{"compound": "amorphous InGaZnO4 of low density (4.75 g/cm³)", "system": "O atom (bonded to 2 In and 1 Ga; 2.97 Å from the defect) at an O vacancy holding one H (charge +1; as H on metal; the missing O was bonded to 2 In and 1 Ga; nearest metals Ga at 1.9 Å, In at 2.1 Å, In at 2.5 Å, Ga at 3.3 Å and In at 3.7 Å)", "method": "LAK on r2SCAN geometries", "remark": "such values missed their lab check; a learned potential made the glass", "¹⁷O quadrupolar coupling constant C_Q [MHz]": 4.34}